Computed values

[PBEsol] Ge3Si3N8 (No. 6), S replacing N (site 3 of 8), 1/16 substitution: substitutional energy = 4.24 eV
[PBEsol+D3(BJ)] Al8As7Sb (C2), Sn substituting for Al (site 2 of 4), 1 in 16 (remark: doubtful: it includes the strain energy of another functional's geometry): substitutional energy = 1.39 eV
[MACE-MPA-0 (machine-learned potential)] ScInGa2O6 (R3), Si substituting for In, 1 in 4: substitutional energy = -1.76 eV
[PBE+D3] In3Ga3P4As2 (P3m1), S substituting for As (next to 4 In), 1 in 6 (remark: doubtful: it includes the strain energy of another functional's geometry): substitutional energy = -0.43 eV